Computed values

PdLaMgSi2 (I-4m2) | DFT-PBEsol | average volume per atom: 18.8 Å³ per atom
K3AgAu2As2 (C2/m) | hybrid DFT (HSE06) | average volume per atom: 28.4 Å³ per atom
V2Sn2S3Se5 (Cm) | rVV10 | average volume per atom: 22.5 Å³ per atom
Y4La3CaC16 (I4mm) | DFT (r2SCAN) | average volume per atom: 15.4 Å³ per atom